First-principles data

When BaP2 [I41/amd] is calculated with PET-OMat-S (machine-learned potential) (remark: doubtful: it relaxed to a cell whose proportions differ from the given one's by over 8%), the volume is 26.7 Å³ per atom.

When VInSbF6 [P3] is calculated with HSE06 hybrid DFT (remark: doubtful: it relaxed to a cell whose proportions differ from the given one's by over 8%), the volume is 20.4 Å³ per atom.

When Hg₄SiGe₃Te₄ [P3m1, No. 156] (-2.25% biaxial strain in the (0001) plane) is calculated with PET-OMat-S (machine-learned potential), the volume is 29.4 Å³ per atom.

We ran r2SCAN meta-GGA on Mg2ZnCdPt2O8 [Imm2] (-0.5% uniaxial strain along [010]) and found that its volume is 11.6 Å³ per atom.

We ran DFT (PBEsol) on TaTiC [P2₁/m, No. 11] and found that its volume is 13.2 Å³ per atom.

When KNaTl2I4 [P2/m] (-3% uniaxial strain along [100]) is calculated with SevenNet-l3i5 (machine-learned potential), the volume is 42.6 Å³ per atom.

When Au₃KS₂ [P-3m1, No. 164] is calculated with SevenNet-0 (machine-learned potential), the volume is 29.6 Å³ per atom.

When SrLuPt2Ga2 [P-3m1] is calculated with SOGGA, the volume is 20.7 Å³ per atom.